bare Ru(0001), reaction Al(iBu)3 → Al(iBu)2* + iBu* (Al(iBu)3 = triisobutylaluminium) at a full inhibitor layer of butanethiol (bound by BuSH → C4H9S* + ½ H2; 5.7 per nm²), less one molecule per cell,, 1.57 nm² cell by optB88-vdW//r²SCAN+rVV10 (remark: not checked against measurements; from a constrained structure, not a true saddle) -> transition-state energy (relative to the separated reactants) 3.37 eV, activation barrier (from the adsorbed state) 4.53 eV
W(110) + (2×1)-O(3-fold hollow) at θ = 1/2, reaction RuCp2 → C10H9Ru* + H* (by C-H scission, with the H going to the surface's O; RuCp2 = bis(cyclopentadienyl)ruthenium), 1.13 nm² cell by r²SCAN+rVV10 -> length of the new H-O bond in the product 1.02 Å
amorphous SiO2 with 4.1 OH per nm², reaction O-[C4H12NSi]* + Mo(NMe2)4 → O-Mo(NMe2)3* + [C4H12NSi]NMe2 (Mo(NMe2)4 = tetrakis(dimethylamido)molybdenum) at a full inhibitor layer of bis(dimethylamino)dimethylsilane (bound by SiMe2(NMe2)2 + H* → SiC4H12N* + C2H7N; 2.1 per nm²), less one molecule per cell,, 1.45 nm² cell, gas at 10 Pa by transition-state theory on HSE06-D3(BJ)//r²SCAN+rVV10 (remark: not checked against measurements; an unconfirmed saddle; one patch of a glass that a learned potential made; the reference layer relaxed to a lower form; the slab has a lower form; with estimated vibrations) -> log10 of the net rate per site in s⁻¹, ignoring competing reactions (150 °C) -21.6, log10 of the net rate per site in s⁻¹, ignoring competing reactions (250 °C) -18.2, log10 of the net rate per site in s⁻¹, ignoring competing reactions (350 °C) -15.8
amorphous WO3 with 4.1 OH per nm² (a model of tungsten's native oxide), carrying the product of O-H* + Mo(NtBu)2(NMe2)2 → O-Mo(NtBu)2(NMe2)* + HNMe2, reaction Mo(NtBu)2(NMe2)* + H2 → MoH(NtBu)(NHtBu)(NMe2)*, 1.46 nm² cell by r²SCAN+rVV10 (remark: not checked against measurements; one patch of a glass that a learned potential made; the precursor's own reaction is doubtful) -> activation barrier (from the adsorbed state) 1.63 eV, transition-state energy (relative to the separated reactants) 1.52 eV, reaction energy (from the separated reactants to the adsorbed products) -0.21 eV
clean (111) facet of Cu, bis(ethylcyclopentadienyl)ruthenium adsorbed on a full inhibitor layer of 1,2,4-triazole (bound by triazole → C2H2N3* + ½ H2; 5.4 per nm²), less one molecule per cell,, 1.48 nm² cell by transition-state theory on rev-vdW-DF2//r²SCAN+rVV10 (remark: not checked against measurements; with estimated vibrations) -> Arrhenius activation energy of molecular desorption (250 °C) 0.56 eV, log10 of the rate constant of molecular desorption in s⁻¹ (150 °C) 11.6, log10 of the rate constant of molecular desorption in s⁻¹ (250 °C) 12.9
aminated monoclinic HfO2(001), with 3.8 bridging NH2 and 3.8 bridging OH per nm², reaction Mo(CO)6 → MoC6O6* (in which its C bonds to the surface's O), 1.06 nm² cell, gas at 10 Pa by transition-state theory on optB88-vdW//r²SCAN+rVV10 (remark: r2SCAN+rVV10 missed its lab check on sticking probabilities; the slab has a lower form; with estimated vibrations) -> log10 of the rate constant of the reaction from the adsorbed state in s⁻¹ (250 °C) 5.7
TiN(111), with a full layer of O in the places of the next N, and H on one O in three, reaction C5H13O3Si* + H2O → C5H14O3Si + OH* at a full inhibitor layer of trimethoxy(propyl)silane (bound by Si(nPr)(OMe)3 + H* → SiC5H13O2* + CH4O; 1.8 per nm²), 1.62 nm² cell, gas at 10 Pa by transition-state theory on r²SCAN+rVV10 (remark: this method missed its lab check on layers' densities and losses) -> Arrhenius activation energy of desorption of the gaseous product (250 °C) 1.52 eV, log10 of the prefactor of desorption of the gaseous product in s⁻¹ (250 °C) 18.6, log10 of the rate constant of desorption of the gaseous product in s⁻¹ (250 °C) 3.9
bare c-TaN(100) (distorted), reaction Ru(EtCp)(NC4H4) → Ru(EtCp)* + NC4H4* (Ru(EtCp)(NC4H4) = (ethylcyclopentadienyl)(pyrrolyl)ruthenium), 1.54 nm² cell by optB88-vdW//r²SCAN+rVV10 (remark: r2SCAN+rVV10 missed its lab check on barriers; a higher saddle may lie on the way; a structure isn't fully relaxed; its electronic state is in doubt; the adsorbed molecule has a nearly broken bond; the ideal slab's distortion is peculiar to this cell) -> activation barrier (from the adsorbed state) 0.38 eV